DFT results

Calculations on SiI4 adsorbed on the clean Co(0001) surface (coverage 1.19 per nm², reacted: split into Si (on Co) and 4 × I (on Co), 4 I-Si bonds opened) with r²SCAN+rVV10 yield a net Bader charge on the adsorbate's original atoms of -0.93 e, a work function change on adsorption of -0.60 eV and a magnitude of the adsorbate's Hirshfeld spin moment of 0.01 μB. With r²SCAN+rVV10, we obtain for octafluorocyclobutane adsorbed on bare cubic TaN(100), distorted (coverage 0.65 per nm², reacted: split into C4F6 (on Ta) and 2 × F (on Ta), 2 C-F bonds opened) (remark: the thin slab distorts; the surface is metastable, as it has a lower form) a net Bader charge on the adsorbate's original atoms of -1.46 e and a work function change on adsorption of 0.04 eV. With r²SCAN+rVV10, we obtain for HCl precursor or reactant on an unpassivated monoclinic HfO2(-111) surface (coverage 0.76 per nm², reacted: split into Cl (on Hf) and H (on O), 1 Cl-H bond opened) a net Bader charge on the adsorbate's original atoms of -0.13 e and a vacuum level shift on adsorption of 0.08 eV. Calculations on ClF3 adsorbed on the clean Rh(111) surface (coverage 1.01 per nm², reacted: split into Cl (on Rh) and 3 × F (on Rh), 3 Cl-F bonds opened) with r²SCAN+rVV10 yield a net Bader charge on the adsorbate's original atoms of -2.28 e and a work function change on adsorption of 0.51 eV. Calculations on O2 adsorbed on the clean Ti(0001) surface (coverage 0.84 per nm², reacted: split into 2 × O (on Ti), 1 O-O bond opened) with r²SCAN+rVV10 (remark: the slab's magnetism is unchecked; the slab's magnetism is probably much exaggerated; some Bader basins are ill defined) yield a net Bader charge on the adsorbate's original atoms of -2.55 e. With r²SCAN+rVV10, we obtain for Ge(100)-(2×1) with one H on each dimer atom and adsorbed F2 (coverage 0.78 per nm², reacted: split into HF (with H from the surface, unbound) and F (on Ge), 1 F-F bond opened) a net Bader charge on the adsorbate's original atoms of -1.53 e and a vacuum level shift on adsorption of 0.27 eV. With r²SCAN+rVV10, we obtain for SiI4 adsorbed on the clean Mo(110) surface (coverage 0.89 per nm², reacted: split into Si (on Mo) and 4 × I (on Mo), 4 I-Si bonds opened) a net Bader charge on the adsorbate's original atoms of -2.02 e and a work function change on adsorption of -0.57 eV. Calculations on Cl2 adsorbed on the clean Al(111) surface (coverage 0.91 per nm², reacted: split into 2 × Cl (on Al), 1 Cl-Cl bond opened) with r²SCAN+rVV10 (remark: some Bader basins are ill defined) yield a net Bader charge on the adsorbate's original atoms of -1.68 e.